Q: What does r2SCAN give for a Zn atom (bonded to 4 O at 1.90 to 2.05 Å) in amorphous phase of InGaZnO₄ (270 K/ps quench) (defect-free, melt-quenched sample 2) (remark: such values missed their lab check; a learned potential made the glass)?
A: The ⁶⁷Zn NMR quadrupolar coupling parameter C_Q is -19.5 MHz and the EFG asymmetry parameter η is 0.67.

Q: What does LAK + Landauer transport give for the 24.7° [110] (6̄ 6 5)/(7̄ 7 1) ATGB in NiAl (CsCl structure) (remark: the same calculation in r2SCAN missed its lab check on pure metals' clean boundaries; a lower structure may exist; a form of nearly equal energy has another resistance)?
A: The specific resistance is 0.811 fΩ m², the mean electron reflection probability for incidence from the (6̄ 6 5) grain is 47.0 %, the mean electron reflection probability for incidence from the (7̄ 7 1) grain is 45.0 % and the conductance per area from the Landauer formula is 0.5676 ×10¹⁵ S/m².

Q: What does r2SCAN give for C (space group Fd3̄m, no. 227) (uniaxial tension along [100] superimposed on a constant hydrostatic pressure of 4 GPa, other stress components relaxed, stress and strain relative to the hydrostatic state)?
A: The interatomic distance for the most elongated C–C neighbor pair under 0% tensile strain is 1.536 angstrom, the interatomic distance for the most elongated C–C neighbor pair under 1% tensile strain is 1.541 angstrom, the interatomic distance for the most elongated C–C neighbor pair under 2.5% tensile strain is 1.547 angstrom, the interatomic distance for the most elongated C–C neighbor pair under 5% tensile strain is 1.559 angstrom, the interatomic distance for the most elongated C–C neighbor pair under 7.5% tensile strain is 1.571 angstrom and the interatomic distance for the most elongated C–C neighbor pair under 10% tensile strain is 1.584 angstrom.

Task: estimate the r2SCAN result for an O atom (bonded to 1 In and 3 Zn at 2.01 to 2.12 Å) in non-crystalline In–Ga–Zn oxide with [In]:[Ga]:[Zn] = 1:1:4 (defect-free, melt-quenched sample 2) (remark: such values missed their lab check; a learned potential made the glass).
Answer: ¹⁷O QCC (C_Q) 2.87 MHz and EFG asymmetry parameter η 0.47

Q: What does DD-RSH-CAM give for a Ga substitutional on Ti in ordered PbZr₀.₅Ti₀.₅O₃ (space group R3m, no. 160) (remark: this charge state isn't settled)?
A: The shortest Ga–O bond length, q = +3 is 1.89 angstrom, the magnitude of the Ga displacement from its lattice site for defect charge +3 is 0.34 angstrom, the shortest Ga–O bond length, q = +2 is 1.81 angstrom, the magnitude of the Ga displacement from its lattice site for defect charge +2 is 0.55 angstrom, the shortest Ga–O bond length, q = -1 is 1.95 angstrom and the magnitude of the Ga displacement from its lattice site for defect charge -1 is 0.04 angstrom.

Q: What does DD-PBE0 on HSE06 geometries give for a vacancy of Mg next to interstitial H in MgO (space group Fm-3m) (charge +1, spin 1, about Cs symmetry, nucleus: Mg with 6 O at 2.00 to 2.23 Å, 4.81 Å from the atom with the most spin) (remark: HSE06, which gave the structure, may spread the hole too far)?
A: The CQ(²⁵Mg) is 6.00 MHz and the spin density integrated over the atom's Voronoi cell is 0.008 electrons.

Q: What does ωB97M-V//r²SCAN+rVV10 with a CCSD(T) cluster correction give for the reaction O-SiH2(NHtBu)* + NH3 → O-SiH2(NH2)* + tBuNH2 (co-reactant's ligand exchange; following O-H* + SiH2(NHtBu)2 → O-SiH2(NHtBu)* + tBuNH2; the grafted Si is bonded to one O of the surface) on hydroxylated (101) surface of α-cristobalite SiO₂, 4.9 OH nm⁻², all single silanols (A = 1.63 nm² per surface cell) (remark: r2SCAN+rVV10 missed its lab check on barriers; a higher saddle may lie on the way; a lower path may exist; the by-product is still bonded)?
A: The reverse activation energy from the adsorbed products is 0.30 eV.

Task: estimate the PBE0-D3(BJ) result for the gas-phase reaction Ir(MeCp)(chd) → IrH(chd) + cyclo[C(CH2)CHCHCHCH] (chd: 1,3-cyclohexadiene) (remark: a bond opens before this saddle, over an unknown barrier).
Answer: modulus of the imaginary harmonic frequency of the transition structure 570 cm-1, length of the breaking C-H bond in the transition state 1.513 angstrom, length of the breaking Ir-C bond in the transition state 3.639 angstrom and TS Ir···H distance (bond formation) 1.647 angstrom

Q: What does ωB97X-D3(BJ) give for the product complex of the gas-phase ligand exchange Ir(acac)(CO)2 + BCl3 → IrCl(CO)2 + BCl2OC(CH3)(CHC(CH3)(O)) (singlet; acac: acetylacetonate)?
A: The entropy with respect to the infinitely separated reactants (298 K, 1 bar) is -167.6 J/(mol K), the r(Ir–Cl) for the extra bond linking the two reactants is 2.43 angstrom, the Mayer bond order of the additional Ir–Cl bond between the two reactants is 0.44 and the Hirshfeld group charge Q of the atoms originating from the first reactant is 0.29 e.

Task: estimate the r²SCAN+rVV10//rev-vdW-DF2 result for Ta((CH3)3CN)(HN(CH3)2)(N(CH3)2)N adsorbed on N-terminated ε-TaN(10-11) (remark: the same calculation in rev-vdW-DF2 missed its lab check).
Answer: formation energy w.r.t. Ta(s) + CH₄(g) + NH₃(g) + H₂(g) 1.47 eV

Q: What does r²SCAN+rVV10//rev-vdW-DF2 give for cleavage of oxygen from surface-bound CO₂, with CO and O both staying adsorbed, on Mo₃Si(110) terminated by silicon (remark: not checked against measurements)?
A: The ΔE_rxn (species adsorbed separately) is -1.10 eV.

Task: estimate the vdW-DF2 result for CF₃COOH(ads) on clean Rh(111) (not dissociated, surface concentration 1.01E14 cm-2) (remark: the same calculation in r2SCAN+rVV10 missed its lab check).
Answer: adsorption energy E_ads (negative = exothermic) -0.25 eV